α-cristobalite SiO2(101) with 4.9 single silanols per nm², V atom (in Cl2OV; bonded to O and 2 Cl, and to O of the surface) of the adsorbed product of the step O-H* + VOCl3 → O-VOCl2* + HCl, coverage 0.61 per nm²
functional: r²SCAN ΔSCF on r²SCAN+rVV10 geometries
remark: its lab check passed, but had no case like this; its calibration, in a metal, may not carry over; the product may have lower forms; less sure, as electrons probably drifted into a level that the hole pulls down; less sure for a transition metal in a compound
V 2p3/2 core ionization energy (relative to the vacuum level of the surface with no adsorbate, calibrated using one experimental peak): 523.78 eV